Relaxed structures from a DFT study of interstitial Zn at the Al core of the 30° Shockley partial in AlP (F-43m)

They can include metastable forms and reference structures, such as a clean host or a free molecule. Learned potentials proposed many of the starting structures, and made any amorphous part.

The defect in the perfect supercell (Al288P288Zn, charge -1), relaxed in r2SCAN:
577
Lattice="20.1282 -18.9771 0 20.1282 18.9771 0 0 0 15.4947" pbc="T T T"
P 22.362 -13.447 -0.001
Al 24.597 -12.658 -0.001
P 17.892 -10.28 -0.001
P 24.592 -10.288 0
Al 20.128 -9.491 0
Al 26.827 -9.504 0.003
P 20.124 -7.119 0
P 26.775 -7.134 0.011
Al 15.655 -6.327 -0.001
Al 22.358 -6.327 0.001
Al 28.987 -6.329 0.046
P 15.655 -3.955 -0.001
P 22.361 -3.955 0.001
P 29.039 -3.929 0.012
P 35.78 -3.947 0.013
Al 11.183 -3.163 -0.001
Al 17.892 -3.166 -0.001
Al 24.597 -3.164 0.005
Al 31.284 -3.078 0.047
P 24.602 -0.792 0.001
P 31.305 -0.725 0.007
Al 20.129 -0.002 -0.001
Al 26.837 0.004 0.004
Al 33.557 0.015 -0.001
P 6.71 2.372 -0.001
P 26.837 2.375 -0.001
P 33.551 2.383 -0.001
Al 35.788 3.168 -0.001
P 8.946 5.534 -0.001
Al 11.182 6.324 0
P 11.175 8.698 0.014
Al 19.012 -15.814 1.936
P 19.01 -13.443 1.936
P 25.717 -13.447 1.937
Al 14.539 -12.651 1.935
Al 21.246 -12.654 1.937
P 14.538 -10.279 1.935
P 21.244 -10.282 1.937
P 27.945 -10.287 1.939
Al 10.066 -9.488 1.934
Al 16.774 -9.49 1.936
Al 23.479 -9.492 1.939
P 10.067 -7.116 1.933
P 16.773 -7.118 1.936
P 23.463 -7.12 1.944
Al 12.302 -6.326 1.935
Al 19.008 -6.329 1.937
P 5.593 -3.953 1.933
P 12.302 -3.954 1.935
P 19.009 -3.957 1.936
P 25.706 -3.955 1.947
Al 7.83 -3.163 1.935
Al 14.538 -3.165 1.935
Al 21.245 -3.166 1.938
P 1.119 -0.792 1.934
P 7.829 -0.791 1.935
P 14.538 -0.793 1.935
P 21.248 -0.793 1.935
P 27.952 -0.777 1.945
P 34.668 -0.779 1.937
Al 3.355 -0.002 1.935
Al 10.065 -0.001 1.935
Al 16.775 -0.004 1.934
Al 23.484 -0.001 1.938
Al 36.906 0.004 1.935
P 3.354 2.37 1.935
P 10.065 2.372 1.935
P 16.777 2.368 1.93
P 23.485 2.371 1.934
P 30.189 2.392 1.942
P 36.904 2.375 1.936
Al 5.59 3.159 1.936
Al 12.303 3.161 1.934
Al 19.013 3.16 1.932
Al 25.72 3.164 1.936
Al 32.431 3.168 1.938
P 12.302 5.533 1.934
P 19.013 5.532 1.928
P 25.721 5.536 1.933
P 32.43 5.539 1.936
Al 7.825 6.32 1.937
Al 14.538 6.324 1.927
Al 21.25 6.324 1.93
Al 27.957 6.328 1.935
P 14.537 8.699 1.921
P 21.25 8.696 1.927
P 27.958 8.7 1.933
Al 16.775 9.487 1.924
Al 23.486 9.488 1.93
P 16.771 11.86 1.92
P 23.487 11.86 1.929
Al 19.011 12.65 1.926
Al 25.722 12.652 1.932
P 19.012 15.022 1.933
Al 21.248 15.813 1.933
P 30.169 -7.136 1.972
Al 25.69 -6.325 1.957
Al 32.427 -6.323 2.013
P 32.438 -3.925 1.971
Al 27.933 -3.146 1.951
Al 34.67 -3.146 1.96
Al 30.181 0.026 1.954
Al 10.049 9.477 1.961
P 20.129 -16.606 3.872
Al 22.365 -15.816 3.873
P 15.656 -13.442 3.873
P 22.365 -13.444 3.873
Al 17.892 -12.653 3.873
Al 24.6 -12.653 3.874
P 11.183 -10.278 3.872
P 17.891 -10.281 3.873
P 24.598 -10.281 3.876
Al 13.42 -9.488 3.873
Al 20.126 -9.491 3.875
Al 26.833 -9.488 3.876
P 13.419 -7.117 3.872
P 20.121 -7.119 3.877
P 26.821 -7.116 3.882
Al 8.95 -6.325 3.87
Al 15.655 -6.328 3.873
Al 22.354 -6.327 3.882
Al 29.055 -6.332 3.899
P 8.947 -3.953 3.871
P 15.655 -3.956 3.872
P 22.358 -3.955 3.878
P 29.073 -3.953 3.876
P 35.792 -3.957 3.879
Al 4.475 -3.163 3.87
Al 11.183 -3.163 3.871
Al 17.891 -3.167 3.873
Al 24.593 -3.163 3.883
Al 31.309 -3.143 3.897
P 4.474 -0.791 3.872
P 11.183 -0.791 3.872
P 17.894 -0.796 3.869
P 24.6 -0.79 3.876
P 31.304 -0.776 3.88
P 38.022 -0.792 3.872
Al 0.001 -0.001 3.872
Al 6.71 -0.001 3.872
Al 13.42 -0.002 3.872
Al 20.129 -0.003 3.871
Al 26.834 0.007 3.881
Al 33.545 0.003 3.875
P 6.71 2.371 3.873
P 13.421 2.37 3.871
P 20.131 2.368 3.868
P 26.836 2.378 3.876
P 33.547 2.375 3.874
Al 8.947 3.162 3.873
Al 15.658 3.158 3.866
Al 22.366 3.161 3.87
Al 29.071 3.173 3.879
Al 35.784 3.163 3.873
P 8.947 5.533 3.873
P 15.659 5.53 3.861
P 22.369 5.533 3.866
P 29.073 5.543 3.874
Al 11.185 6.319 3.874
Al 17.895 6.322 3.864
Al 24.603 6.326 3.869
Al 31.311 6.328 3.873
P 11.188 8.689 3.881
P 17.896 8.694 3.858
P 24.605 8.698 3.866
Al 13.425 9.47 3.869
Al 20.132 9.487 3.863
Al 26.84 9.49 3.869
P 13.446 11.84 3.896
P 20.134 11.859 3.859
P 26.843 11.861 3.867
Al 15.674 12.65 3.867
Al 22.369 12.651 3.865
P 22.367 15.023 3.869
Al 17.898 15.813 3.873
Al 19.01 -15.816 5.809
P 19.01 -13.444 5.81
P 25.721 -13.442 5.81
Al 14.537 -12.652 5.81
Al 21.247 -12.653 5.81
P 14.537 -10.28 5.809
P 21.245 -10.281 5.811
P 27.958 -10.278 5.811
Al 10.065 -9.488 5.809
Al 16.773 -9.491 5.81
Al 23.481 -9.49 5.813
P 10.065 -7.116 5.808
P 16.771 -7.118 5.811
P 23.477 -7.118 5.816
P 30.193 -7.115 5.821
Al 12.301 -6.327 5.809
Al 19.006 -6.328 5.814
Al 25.711 -6.323 5.819
Al 32.428 -6.326 5.797
P 5.594 -3.952 5.807
P 12.301 -3.955 5.809
P 19.008 -3.956 5.811
P 25.717 -3.952 5.816
P 32.428 -3.955 5.82
Al 7.83 -3.163 5.808
Al 14.537 -3.166 5.809
Al 21.243 -3.164 5.814
Al 27.955 -3.163 5.813
Al 34.666 -3.165 5.811
P 1.12 -0.791 5.808
P 7.829 -0.791 5.809
P 14.538 -0.794 5.808
P 21.245 -0.792 5.81
P 27.953 -0.79 5.815
P 34.664 -0.793 5.809
Al 3.356 0 5.809
Al 10.066 -0.001 5.809
Al 16.776 -0.008 5.805
Al 23.481 0 5.812
Al 30.187 0.007 5.817
Al 36.902 -0.002 5.808
P 3.356 2.372 5.809
P 10.066 2.371 5.809
P 16.779 2.362 5.8
P 23.483 2.372 5.809
P 30.191 2.378 5.814
P 36.902 2.37 5.809
Al 5.593 3.163 5.81
Al 12.303 3.157 5.809
Al 19.014 3.157 5.804
Al 25.718 3.166 5.812
Al 32.429 3.163 5.811
P 12.305 5.529 5.81
P 19.016 5.529 5.798
P 25.719 5.538 5.808
P 32.429 5.536 5.81
Al 7.829 6.326 5.81
Al 14.545 6.311 5.801
Al 21.252 6.322 5.802
Al 27.955 6.329 5.811
P 14.55 8.681 5.796
P 21.254 8.694 5.798
P 27.956 8.701 5.808
Al 10.067 9.489 5.812
Al 16.784 9.481 5.798
Al 23.489 9.488 5.802
P 16.793 11.854 5.795
P 23.494 11.86 5.798
Al 19.026 12.649 5.8
Al 25.727 12.653 5.804
P 19.017 15.022 5.809
Al 21.252 15.814 5.808
P 20.129 -16.606 7.746
Al 22.366 -15.815 7.746
P 15.656 -13.444 7.746
P 22.366 -13.443 7.747
Al 17.892 -12.653 7.746
Al 24.602 -12.652 7.747
P 11.182 -10.279 7.745
P 17.892 -10.281 7.747
P 24.603 -10.28 7.748
Al 13.418 -9.49 7.746
Al 20.128 -9.49 7.748
Al 26.84 -9.487 7.749
P 13.418 -7.118 7.746
P 20.126 -7.118 7.749
Al 8.947 -6.325 7.744
Al 15.653 -6.327 7.747
P 8.947 -3.954 7.745
P 15.654 -3.956 7.747
P 22.363 -3.954 7.75
P 35.786 -3.957 7.747
Al 4.477 -3.161 7.744
Al 11.183 -3.164 7.746
Al 17.889 -3.166 7.747
P 4.476 -0.789 7.745
P 11.183 -0.793 7.746
P 17.892 -0.794 7.745
P 24.599 -0.79 7.749
P 38.021 -0.793 7.745
Al 0.001 -0.001 7.745
Al 6.711 0.001 7.746
Al 13.419 -0.005 7.745
Al 20.127 -0.001 7.746
Al 33.546 -0.003 7.747
P 6.711 2.373 7.746
P 13.421 2.366 7.745
P 20.129 2.37 7.743
P 26.837 2.374 7.747
P 33.547 2.37 7.747
Al 15.662 3.143 7.738
Al 8.947 3.163 7.746
Al 22.364 3.163 7.745
Al 29.072 3.165 7.75
Al 35.783 3.161 7.747
P 8.948 5.535 7.746
P 15.67 5.509 7.727
P 22.366 5.535 7.742
P 29.073 5.537 7.747
Al 11.186 6.324 7.746
Al 17.901 6.315 7.735
Al 24.601 6.328 7.744
Al 31.31 6.326 7.747
P 11.187 8.697 7.748
P 17.908 8.686 7.729
P 24.603 8.7 7.742
Al 13.427 9.474 7.726
Al 20.141 9.484 7.735
Al 26.838 9.492 7.744
P 13.438 11.847 7.691
P 20.158 11.856 7.725
P 26.84 11.863 7.743
Al 15.671 12.648 7.726
Al 22.385 12.653 7.736
P 22.371 15.024 7.744
Al 17.895 15.812 7.744
P 26.838 -7.115 7.752
Al 22.361 -6.326 7.752
Al 29.075 -6.323 7.756
P 29.071 -3.952 7.753
Al 24.599 -3.162 7.751
Al 31.308 -3.165 7.756
P 31.309 -0.792 7.75
Al 26.835 0.001 7.75
Al 32.439 -6.333 9.599
P 14.568 8.647 9.634
P 16.833 11.848 9.633
Al 19.01 -15.816 9.682
P 19.011 -13.444 9.683
P 25.722 -13.441 9.684
Al 14.537 -12.654 9.682
Al 21.247 -12.653 9.684
P 14.537 -10.281 9.683
P 21.248 -10.281 9.684
P 27.961 -10.277 9.685
Al 10.064 -9.488 9.681
Al 16.773 -9.491 9.683
Al 23.485 -9.489 9.686
P 10.065 -7.116 9.682
P 16.771 -7.119 9.683
P 23.484 -7.117 9.687
P 30.201 -7.113 9.691
Al 12.301 -6.326 9.683
Al 19.006 -6.328 9.684
Al 25.721 -6.326 9.69
P 5.594 -3.952 9.682
P 12.301 -3.955 9.683
P 19.008 -3.956 9.684
P 25.718 -3.954 9.687
P 32.429 -3.963 9.69
Al 7.83 -3.162 9.682
Al 14.537 -3.165 9.683
Al 21.243 -3.164 9.684
Al 27.952 -3.16 9.688
Al 34.666 -3.17 9.685
P 1.121 -0.79 9.682
P 7.829 -0.791 9.682
P 14.538 -0.793 9.683
P 21.245 -0.792 9.683
P 27.954 -0.789 9.686
P 34.665 -0.797 9.684
Al 3.357 0.001 9.682
Al 10.065 -0.001 9.683
Al 16.775 -0.005 9.683
Al 23.482 0 9.685
Al 30.192 -0.003 9.688
Al 36.902 -0.004 9.682
P 3.357 2.373 9.683
P 10.065 2.371 9.683
P 16.777 2.366 9.681
P 23.482 2.373 9.682
P 30.192 2.371 9.685
P 36.902 2.369 9.683
Al 5.593 3.164 9.683
Al 12.302 3.158 9.682
Al 19.012 3.159 9.681
Al 25.718 3.165 9.682
Al 32.429 3.161 9.684
P 12.305 5.529 9.681
P 19.013 5.531 9.678
P 25.719 5.537 9.68
P 32.429 5.533 9.683
Al 7.831 6.327 9.684
Al 14.553 6.288 9.66
Al 21.249 6.324 9.679
Al 27.955 6.33 9.681
P 21.251 8.696 9.678
P 27.956 8.701 9.681
Al 10.071 9.489 9.687
Al 16.793 9.475 9.663
Al 23.487 9.489 9.679
P 23.489 11.861 9.68
Al 19.051 12.65 9.658
Al 25.724 12.652 9.681
P 19.017 15.023 9.679
Al 21.252 15.816 9.68
P 13.575 11.751 11.359
P 20.129 -16.606 11.619
Al 22.366 -15.815 11.62
P 15.655 -13.445 11.619
P 22.367 -13.443 11.62
Al 17.891 -12.654 11.62
Al 24.603 -12.651 11.621
P 11.183 -10.278 11.618
P 17.891 -10.282 11.62
P 24.605 -10.278 11.622
Al 13.419 -9.489 11.619
Al 20.127 -9.491 11.62
Al 26.842 -9.487 11.622
P 13.419 -7.117 11.619
P 20.124 -7.119 11.62
P 26.845 -7.115 11.628
Al 8.948 -6.325 11.619
Al 15.654 -6.327 11.62
Al 22.358 -6.327 11.62
Al 29.077 -6.311 11.624
P 8.947 -3.953 11.619
P 15.655 -3.956 11.62
P 22.36 -3.955 11.621
P 35.786 -3.964 11.621
P 29.062 -3.945 11.635
Al 4.475 -3.162 11.619
Al 11.183 -3.163 11.619
Al 17.891 -3.166 11.621
Al 24.595 -3.163 11.621
Al 31.298 -3.171 11.623
P 4.474 -0.79 11.619
P 11.183 -0.791 11.62
P 17.893 -0.794 11.62
P 24.6 -0.791 11.621
P 31.31 -0.798 11.626
P 38.02 -0.794 11.619
Al 0 -0.001 11.619
Al 6.711 0 11.619
Al 13.42 -0.002 11.62
Al 20.128 -0.002 11.62
Al 26.834 0.006 11.619
Al 33.546 -0.006 11.621
P 6.711 2.373 11.62
P 13.421 2.37 11.619
P 20.13 2.37 11.618
P 26.836 2.377 11.618
P 33.547 2.367 11.62
Al 8.948 3.164 11.62
Al 15.658 3.157 11.618
Al 22.365 3.162 11.619
Al 29.072 3.17 11.617
Al 35.783 3.16 11.619
P 8.949 5.536 11.62
P 15.659 5.528 11.615
P 22.367 5.534 11.616
P 29.073 5.54 11.617
Al 11.186 6.325 11.618
Al 17.894 6.323 11.614
Al 24.602 6.327 11.618
Al 31.311 6.327 11.618
P 11.194 8.7 11.622
P 17.895 8.696 11.612
P 24.603 8.699 11.616
Al 13.454 9.418 11.563
Al 20.132 9.488 11.613
Al 26.839 9.49 11.618
P 20.136 11.86 11.614
P 26.841 11.862 11.618
Al 15.735 12.643 11.561
Al 22.371 12.652 11.617
P 22.367 15.024 11.618
Al 17.894 15.811 11.617
Zn 32.666 -6.499 13.173
Al 30.186 0.016 13.549
P 14.535 8.698 13.546
Al 16.774 9.488 13.548
P 16.773 11.863 13.545
Al 19.013 12.65 13.549
Al 19.009 -15.817 13.556
P 19.01 -13.445 13.556
P 25.722 -13.441 13.557
Al 14.538 -12.651 13.556
Al 21.246 -12.655 13.557
P 14.538 -10.28 13.556
P 21.244 -10.282 13.557
P 27.962 -10.274 13.56
Al 10.066 -9.488 13.555
Al 16.774 -9.49 13.556
Al 23.48 -9.492 13.557
P 10.066 -7.116 13.555
P 16.772 -7.118 13.557
P 23.472 -7.12 13.556
P 30.197 -7.112 13.566
Al 12.302 -6.326 13.556
Al 19.008 -6.328 13.557
Al 25.703 -6.325 13.552
P 5.593 -3.953 13.555
P 12.301 -3.954 13.556
P 19.009 -3.956 13.557
P 25.707 -3.956 13.559
P 32.426 -3.96 13.565
Al 7.829 -3.163 13.556
Al 14.538 -3.164 13.557
Al 21.245 -3.165 13.559
Al 34.673 -3.172 13.565
Al 27.932 -3.147 13.57
P 1.119 -0.791 13.555
P 7.829 -0.79 13.556
P 14.538 -0.793 13.556
P 21.247 -0.793 13.557
P 27.953 -0.779 13.557
P 34.662 -0.799 13.558
Al 3.356 0 13.556
Al 10.066 0 13.556
Al 16.775 -0.004 13.556
Al 23.484 -0.002 13.558
Al 36.9 -0.005 13.556
P 3.356 2.372 13.556
P 10.066 2.372 13.556
P 16.776 2.368 13.555
P 23.484 2.371 13.556
P 30.19 2.384 13.553
P 36.901 2.368 13.556
Al 5.593 3.163 13.557
Al 12.302 3.162 13.556
Al 19.012 3.16 13.555
Al 25.72 3.165 13.557
Al 32.43 3.165 13.555
P 12.302 5.535 13.557
P 19.013 5.533 13.551
P 25.72 5.536 13.554
P 32.43 5.537 13.555
Al 7.831 6.328 13.558
Al 14.54 6.324 13.551
Al 21.249 6.324 13.553
Al 27.956 6.328 13.555
P 21.249 8.697 13.551
P 27.957 8.7 13.554
Al 10.076 9.484 13.567
Al 23.485 9.488 13.553
P 23.487 11.86 13.553
Al 25.723 12.652 13.555
P 19.011 15.022 13.555
Al 21.248 15.814 13.555
Al 31.52 -5.682 15.111
P 20.128 -16.607 15.493
Al 22.364 -15.818 15.493
P 15.658 -13.439 15.493
Al 17.893 -12.651 15.493
P 11.184 -10.278 15.492
Al 13.42 -9.489 15.493
P 13.419 -7.117 15.493
Al 8.948 -6.325 15.492
P 8.947 -3.953 15.492
Al 4.474 -3.163 15.492
P 4.474 -0.791 15.492
P 11.183 -0.791 15.493
P 17.893 -0.794 15.493
P 38.02 -0.792 15.493
Al 0 -0.002 15.492
Al 6.71 0 15.493
Al 13.42 -0.002 15.493
P 13.42 2.37 15.492
P 20.131 2.37 15.491
Al 8.946 3.162 15.493
Al 15.657 3.16 15.49
Al 22.366 3.162 15.492
Al 29.072 3.169 15.493
P 15.658 5.532 15.486
P 22.367 5.534 15.489
P 29.075 5.54 15.492
Al 17.893 6.324 15.487
Al 24.602 6.326 15.491
Al 31.312 6.328 15.493
P 17.893 8.697 15.483
P 24.604 8.698 15.489
Al 13.407 9.484 15.483
Al 20.13 9.488 15.486
Al 26.839 9.49 15.491
P 13.41 11.867 15.481
P 20.131 11.86 15.485
P 26.84 11.862 15.491
Al 15.655 12.663 15.483
Al 22.367 12.651 15.488
P 22.366 15.023 15.491
Al 17.893 15.814 15.492
